Computed values

[harmonic transition-state theory on RPBE//rev-vdW-DF2] CH2C(O)CHCCCH* → CH2C(O)CHCC* + CH* on Rh(100): log10 k_fwd (s⁻¹) at 200 °C = 2.8, log10 k_fwd (s⁻¹) at 300 °C = 4.5, log10 k_fwd (s⁻¹) at 400 °C = 5.7, log10 k_b (s⁻¹ per site, unit coverages) at 300 °C = -1.6
[DFT (r2SCAN)] Ga2O3 with an amorphous structure, O atom (bonded to 3 Ga; 3.24 Å from the defect) at an O vacancy holding two H (charge +2; as one H on metal and a hydroxyl; the missing O was bonded to 3 Ga; nearest metals Ga at 1.7 Å, Ga at 2.1 Å, Ga at 2.9 Å, Ga at 3.3 Å and Ga at 3.4 Å) (remark: such values missed their lab check; a learned potential made the glass): C_Q(¹⁷O) = 5.57 MHz, η (EFG) = 0.18
[RPBE ΔSCF on r2SCAN+rVV10 geometries] pristine molybdenum (110) substrate, surface Mo atom (bonded to 10 Mo, and to 2 C and Ni of the adsorbate; 0.1 Å above the adsorbate-free surface's top heavy atom; one of 2 alike) beside reacted NiCp2 (split into C10H9Ni (on Mo) and H (on Mo)), surface concentration Γ = 0.89 nm⁻² (remark: its lab check passed, but had no case like this; other products may be lower): Mo 3d5/2 binding energy (referenced to the Fermi level, calibrated to one measured line) = 227.69 eV, ΔBE(Mo 3d5/2) vs. the substrate peak = -0.20 eV
[DFT (r2SCAN)] Co substituting for W at the coincidence interface of tetragonal WSi2(110) with Si-terminated 3C-SiC(111), substituting on the most open W site, one solute atom per 0.71 nm², matched at 4:9 surface cells, rotated by 0.2°, SiC strained by -1.7% and -2.5% (remark: not checked against measurements; an idealized interface, with no sites tried inside the SiC): bulk-to-segregation-site energy difference for the solute, substitutional in bulk WSi2 as reference (negative = exothermic segregation) = -1.38 eV
[r2SCAN on HSE06 geometries] ferroelectric orthorhombic hafnium oxide, defect pair of a substitutional C impurity at the O site and a substitutional Ta impurity at the Hf site, charge 0, spin 1/2, on the O site with 3 Hf at a mean 2.10 Å, about C1 symmetry, nucleus: O with 3 Hf at 2.14 to 2.24 Å and 1 Ta at 2.21 Å, 2.74 Å from the atom with the most spin (remark: this charge is never the stable one; the electron may be partly the host's own): C_Q(¹⁷O) = -2.18 MHz, ∫(ρ↑ − ρ↓) dV over the atom's Voronoi cell = 0.043 electrons
[r2SCAN+rVV10 on rescaled rev-vdW-DF2 geometries] near-surface diffusion of atomic P into the Pt(111) slab, P coverage 2.1 atoms/nm², from the most stable surface site to the most stable subsurface site up to 2.15 Å deep (remark: not checked against measurements; the highest saddle may be that of a move along the surface): overall energy barrier without zero-point correction = 1.47 eV
[HISS] V_O near the orthorhombic HfO2(100)/amorphous Al2O3 interface, orthorhombic HfO2, 5.8 Å from interface 2, Hf CN = 3 (remark: one site in one model; the same calculation in HSE06 missed its lab check): position of the +2/+1 level above the valence-band top of orthorhombic HfO2 = 4.29 eV, position of the +1/0 level above the valence-band top of orthorhombic HfO2 = 4.80 eV, position of the 0/-2 level above the valence-band top of orthorhombic HfO2 = 6.17 eV
[r2SCAN+rVV10] restructured clean β-Si3N4(0001) after a surface chlorine uptake of 12.0 atoms nm⁻², lateral cell area of 1.50 nm² (remark: a rebuilt layer, which a real surface needn't reach): broken backbonds per supercell = 24